At the r²SCAN+D3(BJ) level, the (101̄1) surface plane of magnesium hafnate (R3̄) (17.5 Å slab) shows a calculated smallest valence-to-conduction band gap at the same k-point of 4.547 eV. At the SevenNet-l3i5 (machine-learned potential) level, a neutral Sb vacancy (next to 2 Sn and 2 Zn) in SnGaZnSb₃ (Imm2) (30-atom simulation cell, with respect to the elemental phases) shows a defect formation enthalpy ΔH_f of 0.7 eV. According to r²SCAN, a substitutional Mo impurity at the Cd site in cadmium cyanamide (R3̄m) (1 out of 8) (remark: doubtful: the moment doesn't fit the electron count, so bands are partly filled on this k-mesh) has a net magnetic moment of the simulation cell (spin only) of 2.156 Bohr magnetons and a largest atomic spin magnetic moment of 1.764 Bohr magnetons. At the LDA level, a neutral In vacancy (site 3 of 6) in In6AlAs2Sb5 (Cm) (42-atom cell) (remark: doubtful) shows a net magnetic moment of the simulation cell (spin only) of 0.296 Bohr magnetons and a largest atomic spin magnetic moment of 0.050 Bohr magnetons. According to HSE12, Mg2Cd6TeSSe6 (P1) has a calculated E_gap of 2.2 eV. At the GGA-PBEsol level, the (100) surface plane of AlAg₇ (I4/mmm) (6.1 Å slab) shows an E_vac − E_F of 4.4 eV. At the HSE level, SnZn₂AuSr (I4mm) shows a bulk elastic modulus of 60 GPa. According to HSE, the (001) surface of Pd2Ni2Zn3 (R-3m) (12.0 Å film) (remark: doubtful: it includes the strain energy of another functional's geometry) has a surface energy of 1.6 J m⁻². At the optB88-vdW level, a film, in (101) orientation, of Ru₂WTa₃ (≈9-Å-thick layer, film plane {310} in the underlying cubic frame) shows a density of states within about 0.2 eV of the Fermi energy of 0.862 states/eV per atom. At the r²SCAN level, Ru₂GdB₂ (Fddd) shows a magnetic moment of 1.4 Bohr magnetons per atom. According to PET-OMAD-S (machine-learned potential), Sr5Ca2 (C2/m) has a Hill shear modulus of 6.93 GPa, a Young's modulus (Voigt–Reuss–Hill average) of 17.67 GPa, a Poisson's ratio from the Hill-averaged bulk and shear moduli of 0.276, a v_L (polycrystal) of 2.967 km/s, a transverse acoustic velocity v_T in polycrystalline form of 1.650 km/s and a Debye characteristic temperature from elastic data of 150.2 K. According to PET-OMat-S (machine-learned potential), the (110) surface of SrRh2SiGe (P4/nmm) (6.3 Å film) has a surface energy of 1.0 J m⁻². At the r²SCAN+SOC level, EuMoO4 (I41/a) shows a magnetic moment of 1.2 Bohr magnetons per atom. At the HISS level, the (010) surface plane of NiY₆Br₁₀ (P1̄) (8.1 Å slab) shows an E_vac − E_CBM of 3.0 eV. At the PET-MAD-S 1.6 (machine-learned potential) level, SrYLuF8 (C2) shows a formation energy per atom of -4.4 eV per atom. According to GW (G0W0@r²SCAN), Co substituting for Be in orthorhombic BeSiN2 (Pna21) (1 in 8) has a calculated max. energy gap near E_F of 3.662 eV and a calculated HOMO-LUMO gap of 3.662 eV.